DFT results

rhombohedral CsIn4I5 [R-3m]; LAK; mean electron effective mass 0.40 m_e
CoIrGe2 [P21], -0.8% uniaxial strain along [001]; mBEEF; density of states within about 0.2 eV of the Fermi level 0.326 states/eV per atom
orthorhombic LaCe2Fe3Ge9 [Fmm2]; HSE06 hybrid DFT; density of states within about 0.4 eV of the Fermi level 0.433 states/eV per atom
triclinic Ag2ZnBr2I2 [P1]; GGA-PBEsol; calculated band gap 1.83 eV
monoclinic Pb2Cd2SSe3 [Cm], at 4.5 GPa; WC; hole mass (harmonic mean over directions) 0.421 m_e
Sr2Cu3O5 [Cmmm], -1.6% uniaxial strain along [100]; HSE06 hybrid DFT; density of states within about 0.2 eV of the Fermi level 0.183 states/eV per atom; energy relative to the unstrained cell -0.438 meV/atom; uniaxial stress, positive in tension 1.012 GPa
tetragonal Mg2Ti2Ir2InAl [P-4m2], -0.5% biaxial strain in the (001) plane; LAK; hole mass (harmonic mean over directions) 0.654 m_e; median energy of the optical transitions 2.839 eV
tetragonal La2Ru3CoGa4 [P-4m2]; optB88-vdW; calculated band gap 0.00 eV
Ag2HgSnS2Se2 [P1]; MACE-MPA-0 (machine-learned potential); volume 27.3 Å³/atom
monoclinic Ta2O5 [C2/m]; HSE06 hybrid DFT; calculated band gap 4.73 eV; vs experiment: Ta2O5 (phase not stated): band gap = 3.9 eV
orthorhombic CoNi4Au3 [Cmmm]; HSE06 hybrid DFT (remark: doubtful: the cell isn't fully relaxed); calculated band gap 0.00 eV
triclinic C7H6FN3O4S2 [P1], -1.2% biaxial strain in the (001) plane; rVV10 (remark: doubtful: the cell isn't fully relaxed); hole mass (harmonic mean over directions) 5.126 m_e; energy relative to the unstrained cell 0.153 meV/atom; mean in-plane stress, positive in tension -0.322 GPa
hexagonal HoSeH [P-6m2]; GGA-PBEsol (remark: not the ground state); volume 15.8 Å³/atom
tetragonal Zr3Fe2Ni [I4/mmm]; SevenNet-l3i5 (machine-learned potential); volume 16.3 Å³/atom
rutile RuO2; vdW-DF; density of states within about 0.2 eV of the Fermi level 0.560 states/eV per atom
rhombohedral V3Cr4 [R-3], at 7.5 GPa; r2SCAN meta-GGA; density of states within about 0.4 eV of the Fermi level 0.824 states/eV per atom